Calculated properties

Sc5Se6S2 [No. 4], (20-1) surface plane / DFT-r2SCAN / WF 5.91 eV
AcNi2Sb2 [No. 129], (112) surface plane, spin-unpolarized / DFT-r2SCAN / WF 3.81 eV
LaThNiN [Cmcm], (111) surface, no spin / DFT (LDA) / WF 2.78 eV
Sm3BCN4 [Imm2], (110) surface / DFT-r2SCAN / WF 2.98 eV
Sc3TeS [No. 11], (20-3) surface plane / DFT-r2SCAN / WF 3.13 eV
Hf2ZrGe3 [No. 62], (110) surface plane / DFT-r2SCAN / WF 4.42 eV
Cr4ZrN5 [No. 87], (112) surface plane / DFT-PBEsol / WF 3.90 eV
Be4Nb4N7 [No. 176], (0001) surface plane / DFT-r2SCAN / WF 3.53 eV